According to hybrid DFT (HSE06), the Nbᵢ defect in diamond cubic Si (M_tot = 1 μ_B at q = 0, M_tot = 0 μ_B at q = -1) (remark: such values missed their lab check) has a relaxation energy (charge 0, from the geometry of charge -1) of 0.08 eV, a Huang Rhys factor (charge 0, from the geometry of charge -1) of 3.1, an effective phonon energy (charge 0, along the 0/-1 configuration coordinate) of 25 meV, a relaxation energy (charge -1, from the geometry of charge 0) of 0.07 eV, a Huang Rhys factor (charge -1, from the geometry of charge 0) of 2.8 and an effective phonon energy (charge -1, along the 0/-1 configuration coordinate) of 26 meV.
According to HISS, the Pt_Ga defect in alpha-GaN (M_tot = 3 μ_B at q = 0, M_tot = 2 μ_B at q = -1) (remark: such values missed their lab check) has a relaxation energy (charge 0, from the geometry of charge -1) of 0.66 eV, a Huang Rhys factor (charge 0, from the geometry of charge -1) of 27, an effective phonon energy (charge 0, along the 0/-1 configuration coordinate) of 20 meV, a relaxation energy (charge -1, from the geometry of charge 0) of 0.53 eV, a Huang Rhys factor (charge -1, from the geometry of charge 0) of 21 and an effective phonon energy (charge -1, along the 0/-1 configuration coordinate) of 20 meV.
According to HISS, the Ga_As defect in CuAu-I ordered In₀.₅Ga₀.₅As in P4̄m2 (M_tot = 0 μ_B at q = 0, M_tot = 1 μ_B at q = -1) (remark: such values missed their lab check) has a relaxation energy (charge 0, from the geometry of charge -1) of 0.24 eV, a Huang Rhys factor (charge 0, from the geometry of charge -1) of 23, an effective phonon energy (charge 0, along the 0/-1 configuration coordinate) of 10 meV, a relaxation energy (charge -1, from the geometry of charge 0) of 0.29 eV, a Huang Rhys factor (charge -1, from the geometry of charge 0) of 25 and an effective phonon energy (charge -1, along the 0/-1 configuration coordinate) of 11 meV.
At the DD-r2SCAN level, Be on Si's site in 4H-SiC in P63mc (on the hexagonal site of Si, net spin 2 μB at charge 0 and 1 μB at charge -1) (remark: the spin is unsure; from an extrapolated curve; such values missed their lab check) shows a relaxation energy (charge 0, from the geometry of charge -1) of 0.34 eV and a Huang Rhys factor (charge 0, from the geometry of charge -1) of 6.0.
According to HISS, the V_Si defect in alpha-quartz SiO₂ (net magnetization 1 μB (q = -3), 0 μB (q = -4), metastable geometry for q = -3) (remark: an unsure charge correction; from an extrapolated curve; such values missed their lab check) has a relaxation energy (charge -3, from the geometry of charge -4) of 1.36 eV and a Huang Rhys factor (charge -3, from the geometry of charge -4) of 27.
According to HISS, the P_O defect in indium gallium zinc oxide (InGaZnO₄) in P2/m (cation-ordered model, O sublattice site surrounded by 2 Ga + 2 Zn at 2.03 Å on average, spin moment 0 μB at charge +1 and 1 μB at charge 0, higher-energy local minimum at charge +1) (remark: one charge is never the lowest (negative U); such values missed their lab check) has a relaxation energy (charge +1, from the geometry of charge 0) of 1.63 eV.
At the DFT (r2SCAN) level, the Fe_Hf defect in m-HfO₂ (M_tot = 5 μ_B at q = -1, M_tot = 4 μ_B at q = -2) (remark: such values missed their lab check) shows a relaxation energy (charge -1, from the geometry of charge -2) of 0.83 eV, a Huang Rhys factor (charge -1, from the geometry of charge -2) of 15, an effective phonon energy (charge -1, along the -1/-2 configuration coordinate) of 47 meV, a relaxation energy (charge -2, from the geometry of charge -1) of 0.82 eV, a Huang Rhys factor (charge -2, from the geometry of charge -1) of 15 and an effective phonon energy (charge -2, along the -1/-2 configuration coordinate) of 45 meV.
According to HISS, the Auᵢ defect in alpha-Al₂O₃ in R3̄c (net magnetization 0 μB (q = +1), 1 μB (q = 0), metastable geometry for q = 0) (remark: one charge is never the lowest (negative U); it has rearranged away from the named sites; from an extrapolated curve; such values missed their lab check) has a relaxation energy (charge 0, from the geometry of charge +1) of 1.50 eV and a Huang Rhys factor (charge 0, from the geometry of charge +1) of 39.
According to DFT (r2SCAN), the Ge_N defect in beta-Si₃N₄ (N sublattice position coordinated by 3 Si atoms, mean separation 1.74 Å, total spin magnetization 1 μB (charge state -2), 0 μB (charge state -3)) (remark: it has rearranged away from the named sites; one charge is never the lowest (negative U); such values missed their lab check) has a relaxation energy (charge -2, from the geometry of charge -3) of 1.67 eV, a Huang Rhys factor (charge -2, from the geometry of charge -3) of 31, an effective phonon energy (charge -2, along the -2/-3 configuration coordinate) of 50 meV, a relaxation energy (charge -3, from the geometry of charge -2) of 1.41 eV, a Huang Rhys factor (charge -3, from the geometry of charge -2) of 22 and an effective phonon energy (charge -3, along the -2/-3 configuration coordinate) of 60 meV.
At the DD-r2SCAN level, the P_Si defect in zircon-type HfSiO₄ (M_tot = 0 μ_B at q = -1, M_tot = 1 μ_B at q = -2) (remark: it has rearranged away from the named sites; one charge is never the lowest (negative U); such values missed their lab check) shows a relaxation energy (charge -1, from the geometry of charge -2) of 2.62 eV, a Huang Rhys factor (charge -1, from the geometry of charge -2) of 59, an effective phonon energy (charge -1, along the -1/-2 configuration coordinate) of 41 meV, an effective phonon energy (charge -2, along the -1/-2 configuration coordinate) of 41 meV and an emission width at 0 K (hole capture at charge -2) of 0.68 eV.
According to HISS, the Co_Si defect in zinc blende Si₀.₅Ge₀.₅ (alloy with ordered site occupancy, spin-only moment 1 μ_B at charge state 0, 2 μ_B at charge state -1) (remark: may be a broken-symmetry spin state; such values missed their lab check) has a relaxation energy (charge 0, from the geometry of charge -1) of 0.10 eV, a Huang Rhys factor (charge 0, from the geometry of charge -1) of 5.4, an effective phonon energy (charge 0, along the 0/-1 configuration coordinate) of 18 meV, a relaxation energy (charge -1, from the geometry of charge 0) of 0.12 eV, a Huang Rhys factor (charge -1, from the geometry of charge 0) of 5.9 and an effective phonon energy (charge -1, along the 0/-1 configuration coordinate) of 19 meV.
According to DD-r2SCAN, the Ru_Al defect in wurtzite AlN (M_tot = 0 μ_B at q = +1, M_tot = 1 μ_B at q = 0) (remark: such values missed their lab check) has a relaxation energy (charge +1, from the geometry of charge 0) of 0.82 eV, a Huang Rhys factor (charge +1, from the geometry of charge 0) of 12, an effective phonon energy (charge +1, along the +1/0 configuration coordinate) of 63 meV, a relaxation energy (charge 0, from the geometry of charge +1) of 0.83 eV, a Huang Rhys factor (charge 0, from the geometry of charge +1) of 12 and an effective phonon energy (charge 0, along the +1/0 configuration coordinate) of 61 meV.